Within PBEsol, BeZnTe2 (beryllium zinc telluride) (space group No. 31) is found to have a lattice constant a of 4.123 Å, a lattice constant b of 8.273 Å, a lattice constant c of 5.835 Å, a density of 5.500 g/cm³, a mean distance to the nearest neighbour of 2.474 Å and a mean distance from Be to its 4 nearest neighbours of 2.452 Å.
Within PBEsol, MnTe2 (space group Pa-3) is found to have a lattice constant a of 6.276 Å, a density of 8.333 g/cm³, a mean distance to the nearest neighbour of 2.587 Å and a shortest distance between two atoms of 2.587 Å.
The C_P defect in Al6N5P (space group No. 157) (1 of 6 replaced) was studied in r²SCAN, where its lattice constant a equals 5.582 Å, its lattice constant c equals 5.126 Å, its mean distance from the doped site to its 4 nearest neighbours equals 2.017 Å and its change in volume per atom equals -1.392 %.
SmPt2Ge2 (space group P4/nmm) was studied in PBEsol, where its lattice constant a equals 4.319 Å, its lattice constant c equals 10.01 Å, its density equals 12.20 g/cm³, its mean distance to the nearest neighbour equals 2.636 Å and its shortest distance between two atoms equals 2.443 Å.
Within HSE06, N substituting for O (site 8 of 8) in Al2TaNbO8 (space group Cm) (4.17% N) is found to have a lattice constant a of 12.08 Å, a lattice constant b of 3.783 Å, a lattice constant c of 6.479 Å, a mean distance from the doped site to its 4 nearest neighbours of 2.062 Å and a change in volume per atom of 0.493 %.
Within r²SCAN, the Ru-Ni-Cu-Al compound RuNi2Cu2Al5 (space group No. 123) is found to have a lattice constant a of 2.955 Å, a lattice constant c of 14.38 Å, a density of 6.353 g/cm³, a mean distance to the nearest neighbour of 2.519 Å and a shortest distance between two atoms of 2.492 Å.
TiVMo2N4 (titanium vanadium molybdenum nitride) (space group No. 187) was studied in r²SCAN, where its lattice constant a equals 2.815 Å and its lattice constant c equals 11.08 Å.
SnSO5 (space group No. 15) was studied in r²SCAN, where its lattice constant a equals 6.987 Å, its lattice constant b equals 8.264 Å, its lattice constant c equals 7.098 Å, its density equals 4.155 g/cm³, its mean distance to the nearest neighbour equals 1.601 Å and its β of the conventional cell equals 115.8 °.
The Zr_Hg defect in metacinnabar (HgS) (1 of 16 replaced) was studied in r²SCAN, where its lattice constant a equals 5.982 Å, its mean distance from the doped site to its 4 nearest neighbours equals 2.440 Å and its change in volume per atom equals 2.227 %.
Within r²SCAN, WSb2S (space group C2/m) is found to have a lattice constant a of 18.50 Å, a lattice constant b of 3.221 Å, a lattice constant c of 6.548 Å, a density of 7.842 g/cm³, a mean distance to the nearest neighbour of 2.615 Å and a β of the conventional cell of 94.35 °.
Ga substituting for Si in GdFeSi (space group P4/nmm) (1 in 8) was studied in PBEsol, where its lattice constant a equals 4.014 Å, its lattice constant c equals 6.535 Å, its mean distance from the doped site to its 4 nearest neighbours equals 2.407 Å and its change in volume per atom equals 0.891 %.
the Ca-Mg-Pt-Al compound CaMgPt2Al2 (space group No. 164) was studied in r²SCAN, where its lattice constant a equals 4.366 Å, its lattice constant c equals 6.912 Å, its density equals 7.400 g/cm³, its mean distance to the nearest neighbour equals 2.700 Å and its shortest distance between two atoms equals 2.522 Å.
Mo substituting for Zr in Sc2ZrS3 (space group P63/mmc) (1 in 6) was studied in r²SCAN, where its lattice constant a equals 3.656 Å, its lattice constant c equals 18.74 Å, its mean distance from the doped site to its 6 nearest neighbours equals 2.523 Å and its change in volume per atom equals 1.295 %.
Within r²SCAN, the Ir-Al compound Ir3Al4 (space group No. 166) is found to have a lattice constant a of 4.213 Å, a lattice constant c of 20.22 Å, a density of 10.97 g/cm³, a mean distance to the nearest neighbour of 2.515 Å and a shortest distance between two atoms of 2.492 Å.
Within r²SCAN, the Nb_Ta defect (site 2 of 2) in TaWC (tantalum tungsten carbide) (space group No. 164) (6.25% Nb substitution) is found to have a lattice constant a of 3.084 Å, a lattice constant c of 19.14 Å, a mean distance from the doped site to its 3 nearest neighbours of 2.188 Å and a change in volume per atom of 0.069 %.
Within HSE06, the In_Ca defect (site 2 of 2) in two-layer pseudowollastonite (CaSiO3) (1 of 6 replaced) is found to have a lattice constant a of 11.91 Å, a lattice constant b of 6.886 Å, a lattice constant c of 10.60 Å, a mean distance from the doped site to its 8 nearest neighbours of 2.639 Å and a change in volume per atom of 1.364 %.
Within r²SCAN, the Re_Pb defect in B1 PbTe (6.25% Re substitution) is found to have a lattice constant a of 6.495 Å, a mean distance from the doped site to its 6 nearest neighbours of 2.800 Å and a change in volume per atom of -1.787 %.
Within r²SCAN, the Sn_Si defect (site 2 of 2) in Mg3Y2Si3N8 (space group No. 6) (1 of 6 replaced) is found to have a lattice constant a of 4.936 Å, a lattice constant b of 6.580 Å, a lattice constant c of 6.181 Å, a mean distance from the doped site to its 4 nearest neighbours of 2.037 Å and a change in volume per atom of 3.713 %.
AcZn2VN4 (actinium zinc vanadium nitride) (space group No. 121) was studied in r²SCAN, where its lattice constant a equals 5.370 Å and its lattice constant c equals 7.349 Å.
The Cd_Al defect in U-Fe-Ni-Al compound U3Fe2NiAl3 (space group No. 189) (1 of 9 replaced) was studied in PBEsol (remark: doubtful), where its lattice constant a equals 6.583 Å, its lattice constant c equals 3.906 Å, its mean distance from the doped site to its 12 nearest neighbours equals 2.904 Å and its change in volume per atom equals 1.184 %.
Within r²SCAN, the Si_In defect (site 2 of 2) in In2GaP3 (indium gallium phosphide) (space group No. 146) (1 of 16 replaced) is found to have a lattice constant a of 7.009 Å, a lattice constant c of 19.97 Å, a mean distance from the doped site to its 4 nearest neighbours of 2.293 Å and a change in volume per atom of -0.907 %.
Within r²SCAN, the Pt-Ni-Cu compound PtNiCu2 (space group No. 119) is found to have a lattice constant a of 3.693 Å and a lattice constant c of 7.188 Å.
Within r²SCAN, the Sn_Al defect (site 1 of 2) in Sc9Al3O2 (scandium aluminum oxide) (space group No. 164) (1 of 6 replaced) is found to have a lattice constant a of 6.229 Å, a lattice constant c of 7.655 Å, a mean distance from the doped site to its 12 nearest neighbours of 3.135 Å and a change in volume per atom of 0.671 %.
Within PBEsol, the Fe-W compound Fe3W (space group No. 221) is found to have a lattice constant a of 3.570 Å, a density of 12.82 g/cm³, a mean distance to the nearest neighbour of 2.524 Å and a mean distance from Fe to its 12 nearest neighbours of 2.524 Å.